Task: estimate the r²SCAN result for MgSn(AsO₄)₂ (C2/m) (T/K = 300).
Answer: Λ_median of heat-carrying phonons 34 nm, median v_g (heat carriers) 3.0 km s⁻¹ and median τ of heat-carrying phonons 11 ps

Q: What does r²SCAN+SOC give for electrons in DyRh₃C (Pm3̄m) (remark: The undoped crystal's own electrons and holes change the coefficient by 10 μV/K or more up to 10²¹ per cm³ at 300 K, up to 10²¹ at 600 K and up to 10²¹ at 900 K, and the second set's often at heavier doping and lower temperature too. Those values hang on the overlap, and on giving electrons and holes the same relaxation time. r2SCAN can close a real gap. In the DFT code and without spin-orbit coupling, HSE06 gives these bands no gap)?
A: The Seebeck coefficient S at T = 600 K and doping concentration 1e+18 cm⁻³ is -12 uV/K, the Seebeck coefficient S at T = 600 K and doping concentration 1e+19 cm⁻³ is -13 uV/K, the Seebeck coefficient S at T = 600 K and doping concentration 1e+20 cm⁻³ is -14 uV/K and the Seebeck coefficient S at T = 600 K and doping concentration 1e+21 cm⁻³ is -21 uV/K.